## RbBaHgBi (space group F-43m)
SCAN results
electron band mass: 0.18 m_0

## YGa4ScN6 (space group C2/m)
GGA-PBEsol results
electron band mass: 0.15 m_0

## Cu₂HfSeS₂ (space group P2₁/m)
GGA-PBEsol results
electron band mass: 0.70 m_0

## Hf2S3Se (space group Pm), sheet, 1 layer
r2SCAN+rVV10 results
remark: doubtful
electron band mass: 0.41 m_0

## beta-indium(II) selenide, two-dimensional (2D) nanosheet, 2-layer
r2SCAN+D3(BJ) results
electron band mass: 0.17 m_0

## GaSeTe (space group P1)
HSEsol results
electron band mass: 0.25 m_0

## MoSeTe (space group P6₃mc)
rev-vdW-DF2 results
electron band mass: 0.53 m_0

## CaP₄ (space group P2₁/c)
HISS results
electron band mass: 0.70 m_0

## BeCd₂ZnS₄ (space group R3m)
vdW-DF2 results
electron band mass: 0.18 m_0

## HfZr₂S₃Se₃ (space group R3)
rVV10 results
electron band mass: 0.61 m_0

## SrCaPd₂O₆ (space group Amm2)
SG4 results
electron band mass: 1.08 m_0

## Lu₂Zr₂O₇ (space group C2/m)
r²SCAN results
electron band mass: 0.50 m_0

## CsBeCl₃ (space group C2/m)
TASK results
electron band mass: 0.97 m_0

## Sr₂ZnPAs (space group P2₁/m)
GGA-PBEsol results
remark: doubtful
electron band mass: 0.51 m_0

## In₂Ga₃P₂Sb₃ (space group Cm)
r²SCAN results
remark: doubtful: the gap is so narrow that the bands may be inverted
electron band mass: 0.04 m_0

## Zn2PbMnO6 (space group R3)
PBEsol+U results
electron band mass: 1.12 m_0

## RbKN6 (space group I422)
HSEsol results
electron band mass: 1.05 m_0

## Cu₂Bi₂O₂SSe (space group P4mm)
HSE06+D3(BJ) results
electron band mass: 0.32 m_0

## BaSr₃Zn₃F₁₄ (space group P31m)
r²SCAN results
electron band mass: 0.57 m_0

## CsKZn₂As₂ (space group P3̄m1)
GGA-PBEsol results
electron band mass: 0.05 m_0

## ScInGaAlO₆ (space group R3)
GGA-PBEsol results
electron band mass: 0.33 m_0

## BaAs2Te2Se6 (space group P-1)
r2SCAN+SOC results
electron band mass: 0.72 m_0

## AlGeO₃ (space group P3̄1m)
HSE results
electron band mass: 0.41 m_0

## ThOHCl (space group R3̄m), two-dimensional (2D) nanosheet, 2-layer
HSE06+D3(BJ) results
remark: doubtful
electron band mass: 3.61 m_0

## Bi₂SSe₂ (space group R3m), two-dimensional (2D) nanosheet, 1 ML
r2SCAN+D3(BJ) results
electron band mass: 0.14 m_0

## Cs₅H₄Br (space group C2/m)
r²SCAN results
remark: doubtful
electron band mass: 1.21 m_0

## Na₂Sb₂Se₃S (space group Pm)
TASK results
electron band mass: 0.27 m_0

## Sr₆N₂BiSb (space group Fm3̄m)
LDA results
remark: doubtful: the gap is so narrow that the bands may be inverted
electron band mass: 0.16 m_0

## Bi₃SbGa₂Te₉ (space group Cm)
HSE03 results
remark: doubtful
electron band mass: 0.52 m_0

## CsRbMg₂P₂ (space group P4mm)
HSE results
electron band mass: 0.21 m_0

## bulk Janus 2H-MoSSe, two-dimensional (2D) nanosheet, 2-layer
LDA results
electron band mass: 0.50 m_0

## Al₃In₃P₂As₃Sb (space group Pmm2)
SCAN+rVV10 results
electron band mass: 0.11 m_0